Within PET-MAD-S 1.6 (machine-learned potential), Ga7AsSb6 [R3m] is found to have a shear modulus (VRH average) of 30.81 GPa, a modulus of elasticity (Hill average) of 76.98 GPa, an elastic stiffness c11 of 97.04 GPa, an elastic stiffness c12 of 30.81 GPa, an elastic stiffness c13 of 24.63 GPa and an elastic stiffness c33 of 106.3 GPa.
rocksalt strontium selenide was studied in PET-OMAD-S (machine-learned potential), where its shear modulus (VRH average) equals 26.73 GPa, its modulus of elasticity (Hill average) equals 65.73 GPa, its elastic stiffness c11 equals 98.91 GPa, its elastic stiffness c12 equals 11.27 GPa, its elastic stiffness c44 equals 18.98 GPa and its ν_VRH equals 0.229.
Within PET-MAD-S 1.6 (machine-learned potential), TiAl2Si2 [P-3m1] is found to have a shear modulus (VRH average) of 28.29 GPa, a modulus of elasticity (Hill average) of 78.28 GPa, an elastic stiffness c11 of 144.6 GPa, an elastic stiffness c12 of 121.3 GPa, an elastic stiffness c13 of 69.27 GPa and an elastic stiffness c33 of 199.0 GPa.
Within PET-OMat-S (machine-learned potential), ordered InP0.75Sb0.25 [Pmm2] is found to have a shear modulus (VRH average) of 27.26 GPa, a modulus of elasticity (Hill average) of 69.22 GPa, a ν_VRH of 0.270, a hardness (Vickers, empirical estimate) of 4.116 GPa, a polycrystalline longitudinal sound velocity of 4.213 km s⁻¹ and an aggregate shear-wave velocity V_S of 2.366 km s⁻¹.
Within MACE-MPA-0 (machine-learned potential), CsRbTlInO4 [P2/m] is found to have a shear modulus (VRH average) of 31.12 GPa, a modulus of elasticity (Hill average) of 81.85 GPa, a maximum phonon frequency at Γ (simulation cell) of 419.9 1/cm, an energy relative to the composition-weighted average of Rb2TlInO4 and Cs2TlInO4 in their P2/m forms of -1.083 meV/atom, a ν_VRH of 0.315 and a polycrystalline longitudinal sound velocity of 4.032 km s⁻¹.
HfIrCoAl [F-43m] was studied in PET-OMat-S (machine-learned potential), where its shear modulus (VRH average) equals 64.54 GPa, its modulus of elasticity (Hill average) equals 173.7 GPa, its elastic stiffness c11 equals 238.8 GPa, its elastic stiffness c12 equals 162.4 GPa, its elastic stiffness c44 equals 91.72 GPa and its ν_VRH equals 0.346.
ordered AlP0.6Sb0.4 [I-4m2] was studied in PBEsol, where its shear modulus (VRH average) equals 36.73 GPa, its modulus of elasticity (Hill average) equals 94.03 GPa, its elastic stiffness c11 equals 129.9 GPa, its elastic stiffness c12 equals 31.98 GPa and its elastic stiffness c13 equals 54.36 GPa.
Within SevenNet-l3i5+D3(BJ) (machine-learned potential), LiGaSeS [I2_12_12_1] is found to have a shear modulus (VRH average) of 18.01 GPa, a modulus of elasticity (Hill average) of 47.43 GPa, a maximum phonon frequency at Γ (simulation cell) of 401.1 1/cm, an energy relative to the composition-weighted average of LiGaS2 and LiGaSe2 in their I-42d forms of 3.351 meV/atom, a ν_VRH of 0.317 and a polycrystalline longitudinal sound velocity of 4.248 km s⁻¹.